HfO$_6$Sr$_2$Zr [P4/mcc, no. 124], -0.75% biaxial strain in the (001) plane by RPBE -> calculated smallest direct gap 3.980 eV
ordered Ge$_{0.2}$Si$_{0.8}$C [I$\bar{4}$, no. 82] by DFT-PBEsol -> calculated smallest direct gap 1.970 eV
2H-tin disulfide, +3% biaxial strain in the (0001) plane by DFT (LDA) -> calculated smallest direct gap 0.692 eV; vs lab value: unstrained SnS2 (CdI2 type, P-3m1): smallest direct gap 2.88 eV (single crystal, forbidden direct transitions, optical absorption)
AlGa$_2$LuO$_6$ [Cm, no. 8] by PBEsol+D3(BJ) -> calculated smallest direct gap 2.754 eV
O$_6$Si$_2$Zr [C222, no. 21], +1.2% biaxial strain in the (001) plane by PBE0@PBE -> calculated smallest direct gap 7.772 eV
Ba$_2$NbS$_6$Sc [Fm$\bar{3}$m, no. 225] by DFT-PBE (remark: doubtful: the gap is so narrow that the bands may be crossed or inverted) -> calculated smallest direct gap 0.032 eV
ordered Cd$_{0.5}$Zn$_{0.5}$S [P3m1, no. 156] by GLLB-SC -> calculated smallest direct gap 2.724 eV
S$_3$SeTiZr [P3m1, no. 156], -1% uniaxial strain along [11-20] by r2SCAN+D3(BJ) (remark: doubtful: the gap is so narrow that the bands may be crossed or inverted) -> calculated smallest direct gap 0.174 eV